PET-OMAD-S+D3(BJ) (machine-learned potential) predicts that Bi₂Sb₂Se₃STe₂ (space group Cm) has a shear modulus (VRH average) of 23.87 GPa, an E_Hill of 61.11 GPa, a maximum zone-centre vibrational frequency of the computational cell of 224.9 1/cm, a ΔE vs. Pm order of -1.759 meV/atom and a Poisson's ratio ν_H in the Hill approximation of 0.280.
PBE gives MnPtAs (space group P-62m) (spin polarization neglected) a computed bandgap energy of 0.00 eV.